Q: What does PBEsol give for NiPtW (space group P4/nmm, no. 129)?
A: The elastic constant C13 is 218.4 GPa, the elastic constant C33 is 333.8 GPa, the elastic constant C44 is 119.6 GPa, the largest spin moment on one atom is 0.551 μB, the Poisson's ratio (Hill average) is 0.331 and the longitudinal speed of sound in a polycrystal is 4.777 km/s.

Q: What does AM05+SOC give for Sc4HfTiIn6 (space group I4/mmm)?
A: The magnetic moment is 0.00 μB/atom.

Q: What does r2SCAN+D3(BJ) give for wurtzite-derived zinc silicon nitride (+1% biaxial (001) strain at constant perpendicular cell length)?
A: The energy relative to the unstrained cell is 3.353 meV/atom and the mean in-plane stress, positive in tension is 5.167 GPa.

Task: estimate the r²SCAN result for β-NaFeO2-type zinc germanium nitride (uniaxial strain ∥ [100]: +2%).
Answer: energy relative to the unstrained cell 3.872 meV/atom and uniaxial stress, positive in tension 5.494 GPa

Q: What does MS-PBEl give for ordered MgZn0.25Cd0.75Ga (space group P-43m, no. 215)?
A: The density of states within about 0.4 eV of the Fermi level is 0.345 states/eV per atom.

Task: estimate the LDA result for AlTi2HfC4 (space group Pmmm, no. 47).
Answer: density of states within about 0.2 eV of the Fermi level 0.373 states/eV per atom

Task: estimate the Stillinger-Weber (force field) result for ordered Cd0.2Hg0.8Se0.2Te0.8 (space group R3m, no. 160) (+3% biaxial strain parallel to (11-20)) (remark: without LO-TO splitting).
Answer: highest zone-center phonon 213 cm-1

Task: estimate the r²SCAN result for ordered Ge0.5Sn0.5Pb2C2 (space group I-4, no. 82).
Answer: highest zone-centre vibration of the computed cell 550.1 cm⁻¹

Task: estimate the PBEsol result for ordered Mg0.4Hg0.2Zn0.4Se (space group R3m, no. 160) (uniaxial strain ∥ [11-20]: +1%).
Answer: lowest optical phonon at the zone centre (negative if imaginary) 20.30 cm⁻¹

Task: estimate the PBEsol result for Al3InSc2N6 (space group P-3m1, no. 164).
Answer: hole mass (harmonic mean over directions) 0.639 m_e, shear modulus (Hill average) 151.8 GPa, Young's modulus (Hill average) 372.4 GPa, elastic constant C11 453.2 GPa and elastic constant C12 129.3 GPa

Task: estimate the LDA result for TiSi3C4 (space group P-4m2, no. 115) (remark: doubtful: it includes the strain energy of another functional's geometry).
Answer: formation energy -0.14 eV/atom

Task: estimate the WC result for ordered Zn0.5Cd0.5Se (space group Cmmm, no. 65).
Answer: highest zone-centre vibration of the computed cell 231.5 cm⁻¹ and energy of mixing from CdSe and ZnSe in the P42/mnm structure 8.162 meV/atom

Task: estimate the HISS result for FeMn4 (space group I4/m) (at 12 GPa) (remark: doubtful: the run may have ended in a false, metastable or unconverged electronic or spin state).
Answer: calculated band gap 0.00 eV

Q: What does PBE0-1/3 give for ZrS2Br2 (space group C2/m, no. 12) (+2% biaxial strain parallel to (001))?
A: The calculated smallest direct gap is 3.707 eV.

Q: What does PET-OMat-S (machine-learned potential) give for RhBa2 (space group Fm-3m, no. 225) (in the Sr2Rh lattice) (remark: without LO-TO splitting)?
A: The highest zone-center phonon is 95 cm-1.

Task: estimate the HISS result for Cs2Cd2SnTe4 (space group C2/m).
Answer: calculated band gap 1.66 eV

In the lab, NbAl3 (I4/mmm) shows a formation enthalpy of -28.4 kcal/mol (298 K).
Task: estimate the HSE06 result for L12 niobium trialuminide (remark: doubtful: it includes the strain energy of another functional's geometry).
Answer: formation energy -0.32 eV/atom

Q: What does mBEEF give for ScLaSe3 (space group Pnma, no. 62)?
A: The volume is 26.3 Å³/atom.

Task: estimate the LDA (VWN) result for AlVNb (space group Imma, no. 74).
Answer: density of states within about 0.4 eV of the Fermi level 0.917 states/eV per atom

Task: estimate the PBEsol result for gamma-GeSi2N4 (pressurized to 7.5 GPa).
Answer: volume 8.6 Å³/atom

Q: What does r²SCAN give for ZrTiPt2Si2 (space group P-4m2) (-1.5% biaxial strain in the (001) plane) (remark: without LO-TO splitting)?
A: The highest zone-center phonon is 349 cm-1.

Task: estimate the PBEsol result for aluminum sulfide (space group Cc, no. 9).
Answer: highest zone-centre vibration of the computed cell 497.3 cm⁻¹

Task: estimate the LDA+SOC result for ZnAuNi2 (space group C2/m, no. 12).
Answer: calculated band gap 0.00 eV

Q: What does HSE06 give for Cd2SrGe2 (space group I4/mmm, no. 139) (remark: doubtful: it includes the strain energy of another functional's geometry)?
A: The formation energy is -0.32 eV/atom.

Task: estimate the PBEsol result for calcium pyrovanadate (space group C2/m, no. 12) (remark: without LO-TO splitting).
Answer: highest zone-center phonon 921 cm-1

Task: estimate the PBEsol result for Li4HF3 (space group Pm-3m, no. 221).
Answer: bulk modulus 62 GPa

Q: What does PBEsol give for CuIrNb2 (space group P4/mmm, no. 123) (in the Nb2IrPd lattice)?
A: The density of states within about 0.2 eV of the Fermi level is 0.911 states/eV per atom, the mean Fermi velocity is 4.388 10⁵ m/s, the Drude plasma energy (mean over directions) is 6.276 eV, the Drude plasma energy (in the basal plane) is 6.794 eV, the Drude plasma energy (along c) is 5.086 eV and the resistivity times mean free path, ρλ (mean over directions) is 6.774 10⁻¹⁶ Ω m².

Q: What does PET-MAD-S 1.6 (machine-learned potential) give for CdPbSTe (space group Cm, no. 8)?
A: The shear modulus (Hill average) is 18.10 GPa, the Young's modulus (Hill average) is 48.67 GPa, the Poisson's ratio (Hill average) is 0.344, the longitudinal speed of sound in a polycrystal is 3.226 km/s, the transverse speed of sound in a polycrystal is 1.573 km/s and the elastic Debye temperature is 174.9 K.

Task: estimate the PBEsol result for Zn2CdCs2O4 (space group C2/m, no. 12).
Answer: mean electronic relative permittivity 4.425 and long-wavelength refractive index (mean over directions) 2.103

Task: estimate the HSE06 result for Al3In3N5As (space group P3m1, no. 156).
Answer: calculated band gap 0.00 eV

Q: What does BEEF-vdW give for Pd2LaCaAs2 (space group C2/m, no. 12)?
A: The calculated band gap is 0.00 eV.

Task: estimate the BEEF-vdW result for Sn2Ru (space group I4/mcm, no. 140).
Answer: density of states within about 0.2 eV of the Fermi level 0.710 states/eV per atom